Simulation summary

a (11-20)-oriented Ba3As surface (space group #166) (film thickness 9.2 Å) was studied in HSE12s, where its work function equals 2.28 eV. A sheet of TiSn4S9Se (space group Cm) (2 layers) was studied in rVV10, where its calculated smallest direct gap equals 0.499 eV. Mg2Zn4GeO8 (space group I4/mmm) was studied in rigid-ion Morse (force field), where its shear modulus (Hill average) equals 90.69 GPa, its Young's modulus (Hill average) equals 228.0 GPa, its highest zone-centre vibration of the computed cell equals 820.1 cm⁻¹, its energy of mixing from Mg6GeO8 and Zn6GeO8 in the Fm-3m structure equals 2.174 meV/atom, its Poisson's ratio (Hill average) equals 0.257 and its longitudinal speed of sound in a polycrystal equals 6.952 km/s. Ga substituting for In in Pd2InSb (space group P-6m2) (1 in 8) was studied in HSE06 hybrid DFT, where its density of states within about 0.4 eV of the Fermi level equals 0.408 states/eV per atom. A Ti substitutional on Pb in PbSe2 (space group #140) (1 of 8 replaced) was studied in r2SCAN meta-GGA, where its substitution energy equals -0.18 eV. A Ga substitutional on Sn in CaZnSn (space group #216) (1 of 8 replaced) was studied in r2SCAN meta-GGA, where its lattice constant a equals 6.643 Å, its mean distance from the doped site to its 4 nearest neighbours equals 2.804 Å and its change in volume per atom equals -0.779 %. Within HISS, TlInF3 (space group #12) is found to have a mean electron mass of 0.48 m_e. Within r2SCAN meta-GGA, the (110) surface of Ru4AuAl5 (space group P4/mmm) (8.6 Å film) is found to have a work function of 4.79 eV. a (100)-oriented MgTe surface (space group #136) (film thickness 3.9 Å) was studied in HSE06+BSE, where its binding energy of the lowest direct exciton equals 1.355 eV and its energy of the lowest bright exciton equals 2.395 eV. A neutral missing Co atom (site 2 of 2) in SrCo4O8 (space group #166) (26-atom supercell, referenced to the pure elements) was studied in BEEF-vdW (remark: doubtful: it includes the strain energy of another functional's geometry), where its defect formation energy equals 4.53 eV. Within HSE06 hybrid DFT, Pt substituting for Ni (site 2 of 2) in α-NiMoO4 (space group C2/m) (1 in 4) (remark: doubtful: it includes the strain energy of another functional's geometry) is found to have a substitution energy of 4.00 eV. A 2D sheet of ordered In0.5Ga0.5S0.5Se0.5 (space group #156) (N = 4 layers) was studied in PBEsol+D3(BJ), where its mean electron mass equals 0.17 m_e. MnHfSb2 (space group #164) was studied in r²SCAN-L, where its density of states within about 0.2 eV of the Fermi level equals 0.545 states/eV per atom, its mean Fermi velocity equals 4.694 10⁵ m/s, its spin polarisation near the Fermi level equals 10.07 % and its largest spin moment on one atom equals 3.406 μB. A Br substitutional on N in Al6C3N2 (space group #166) (1 of 8 replaced) was studied in HSE06 hybrid DFT (remark: doubtful: the cell isn't fully relaxed), where its calculated widest gap near the Fermi level equals 0.543 eV and its calculated gap between filled and empty levels equals 0.000 eV. Sc4AgZn2Al (space group #166) was studied in PET-MAD-S 1.6 (machine-learned potential), where its shear modulus (Hill average) equals 42.86 GPa, its Young's modulus (Hill average) equals 107.7 GPa, its elastic constant C11 equals 144.4 GPa, its elastic constant C12 equals 45.06 GPa, its elastic constant C13 equals 31.36 GPa and its elastic constant C33 equals 159.2 GPa. Within r²SCAN+rVV10+SOC, a Ni substitutional on Pt (next to 4 Mo and 8 Pt) in MoPt3 (space group #47) (doped with 4.17% nickel) is found to have a density of states within about 0.4 eV of the Fermi level of 0.777 states/eV per atom. Within DFT (PBEsol), the (001) surface of Li3Ba2NbN4 (space group C2/c) (9.6 Å film) is found to have an ionization energy of 3.13 eV. A Cd substitutional on Au (10-fold site) in PdAu6 (space group #123) (1 of 24 replaced) was studied in r2SCAN meta-GGA, where its substitution energy equals -0.82 eV. a (110)-oriented TiNb4Mo5 surface (space group #123) (film thickness 6.8 Å) was studied in HSE06 hybrid DFT, where its work function equals 4.70 eV. LiAg4Zn4 (space group I4/mmm) was studied in r²SCAN+SOC, where its energy of formation equals -0.08 eV/atom. Within DFT (PBEsol), a neutral missing Se atom (site 3 of 4) in PbCd5Se6 (space group #146) (24-atom supercell, referenced to the pure elements) is found to have a defect formation energy of 2.30 eV. Within r2SCAN meta-GGA, Ba6Ni2SiO7 (space group P1) (middle pair) is found to have a calculated widest gap near the Fermi level of 0.553 eV and a calculated gap between filled and empty levels of 0.553 eV. Within SevenNet-l3i5 (machine-learned potential), Sc3SnO (space group #127) (remark: doubtful) is found to have a volume of 17.1 Å³/atom. Within WC, a neutral Al vacancy (site 2 of 5) in GaAl5P2As4 (space group P3m1) (48-atom cell) (remark: doubtful: the moment doesn't fit the electron count, so bands are partly filled on this k-mesh) is found to have a net spin moment of the cell of 1.165 μB and a largest spin moment on one atom of 0.183 μB.